With r2SCAN+rVV10, we obtain for Si0.71Ba0.29Ox glass (remark: a learned potential made the glass) a density ρ of 3.463 g/cm³, an elastic modulus (E) of 54.3 GPa, an average number of nearest neighbors per cation of 4.97, a mean bond distance of 2.138 Å and a ΔE_f of -3.10 eV atom⁻¹.